* bare copper(111) versus amorphous SiO2, OH coverage 4.1 nm⁻², initial uptake of HfCl4 after the inhibitor benzotriazole (100 Pa; a layer with a one-molecule gap in each cell wherever it stays), precursor gas at 10 Pa: transition-state theory on rev-vdW-DF2//r²SCAN+rVV10 (no better than guessing on published processes) (remark: this method missed its lab check on sticking probabilities; first steps on ideal surfaces, not a film's selectivity; one patch of a glass that a learned potential made; the limits are for a further step that takes 1 s or no time; the slab has a lower form; this approach missed its lab check on selectivity; uptake on Cu(111) may be too high; uptake on SiO2 may be too low) lower limit of log_10[R_uptake(Cu(111))/R_uptake(SiO2)] at 150 °C -17.0, lower limit of log_10[R_uptake(Cu(111))/R_uptake(SiO2)] at 250 °C -13.1, lower limit of log_10[R_uptake(Cu(111))/R_uptake(SiO2)] at 350 °C -12.9, log10(uptake rate on Cu(111) / uptake rate on SiO2) at 150 °C, upper limit -3.1, log10(uptake rate on Cu(111) / uptake rate on SiO2) at 250 °C, upper limit -2.4, log10(uptake rate on Cu(111) / uptake rate on SiO2) at 350 °C, upper limit -2.0